Calculated properties

Task: estimate the hybrid DFT (HSE06) result for interstitial zirconium in Si (charge +2, spin 1, about C3v symmetry, nucleus: Si with 4 Si at 2.35 to 2.36 Å, 4.54 Å from the atom with the most spin, mean of 6 alike) (remark: the isotropic part lacks core polarization).
Answer: principal ²⁹Si hyperfine value (smallest in size) -7.01 MHz, principal ²⁹Si hyperfine value (middle in size) -7.05 MHz and principal ²⁹Si hyperfine value (largest in size) -7.73 MHz

Task: estimate the hybrid DFT (HSE06) result for an iron substitutional on silicon in sinoite (N<sub>2</sub>OSi<sub>2</sub>) (charge 0, spin 2, about C1 symmetry, nucleus: Si with 1 O at 1.61 Å and 3 N at 1.72 to 1.73 Å, 3.01 Å from the atom with the most spin) (remark: the isotropic part lacks core polarization).
Answer: principal ²⁹Si hyperfine value (smallest in size) -5.94 MHz, principal ²⁹Si hyperfine value (middle in size) -6.36 MHz and principal ²⁹Si hyperfine value (largest in size) -8.39 MHz

Task: estimate the hybrid DFT (HSE06) result for a pair made of a vacancy on the carbon sublattice and a phosphorus substitutional on carbon in 4H-CSi (space group P6<sub>3</sub>mc) (4H polytype, charge 0, spin 1/2, on the hexagonal site of C and the quasi-cubic site of C, about Cs symmetry, nucleus: Si with 2 C at 1.95 Å, 1 P at 2.26 Å and 1 Si at 2.37 Å, 2.83 Å from the atom with the most spin) (remark: this charge is never the stable one; the isotropic part lacks core polarization).
Answer: principal ²⁹Si hyperfine value (smallest in size) -0.44 MHz, principal ²⁹Si hyperfine value (middle in size) 10.5 MHz and principal ²⁹Si hyperfine value (largest in size) 13.0 MHz

Task: estimate the hybrid DFT (HSE06) result for interstitial carbon in beta-N<sub>4</sub>Si<sub>3</sub> (charge +1, spin 1/2, about C1 symmetry, nucleus: Si with 3 N at 1.71 to 1.74 Å and 1 C at 1.82 Å, 1.82 Å from the atom with the most spin) (remark: the isotropic part lacks core polarization).
Answer: principal ²⁹Si hyperfine value (smallest in size) 38.7 MHz, principal ²⁹Si hyperfine value (middle in size) 42.0 MHz and principal ²⁹Si hyperfine value (largest in size) 47.6 MHz

Q: What does hybrid DFT (HSE06) give for a carbon substitutional on silicon in α-quartz O<sub>2</sub>Si (space group P3<sub>2</sub>21) (charge +1, spin 1/2, about C1 symmetry, nucleus: Si with 4 O at 1.61 to 1.62 Å, 3.49 Å from the atom with the most spin) (remark: the isotropic part lacks core polarization)?
A: The principal ²⁹Si hyperfine value (smallest in size) is 0.84 MHz, the principal ²⁹Si hyperfine value (middle in size) is 2.16 MHz and the principal ²⁹Si hyperfine value (largest in size) is 2.27 MHz.

Task: estimate the hybrid DFT (HSE06) result for a silicon–germanium divacancy in zinc-blende GeSi (an ordered alloy, charge -1, spin 1/2, about C1 symmetry, nucleus: Si with 4 Ge at 2.39 to 2.42 Å, 2.39 Å from the atom with the most spin) (remark: the ground state is unsure; sensitive to the k-mesh; the isotropic part lacks core polarization).
Answer: principal ²⁹Si hyperfine value (smallest in size) -12.0 MHz, principal ²⁹Si hyperfine value (middle in size) -14.4 MHz and principal ²⁹Si hyperfine value (largest in size) -27.7 MHz

Task: estimate the hybrid DFT (HSE06) result for a pair made of an oxygen self-interstitial and a silicon substitutional on indium in cubic In<sub>2</sub>O<sub>3</sub> (charge 0, spin 1/2, on the In site with 6 O at a mean 2.19 Å, about C1 symmetry, nucleus: Si with 4 O at 1.62 to 1.68 Å, part of the defect, 3.49 Å from the atom with the most spin) (remark: this charge is never the stable one; the isotropic part lacks core polarization).
Answer: principal ²⁹Si hyperfine value (smallest in size) -4.08 MHz, principal ²⁹Si hyperfine value (middle in size) -4.70 MHz and principal ²⁹Si hyperfine value (largest in size) -15.3 MHz